## B2 NiMn (Pm$\bar{3}$m, No. 221), +4.5% [111] uniaxial strain
MEAM (force field) results
energy relative to the unstrained cell: 15.06 meV/atom
uniaxial stress, positive in tension: 8.840 GPa

## wurtzite BP (P6$_{3}$mc, No. 186), under biaxial strain of +0.75% in the (11$\bar{2}$0) plane
PBEsol results
energy relative to the unstrained cell: 1.482 meV/atom
mean in-plane stress, positive in tension: 3.343 GPa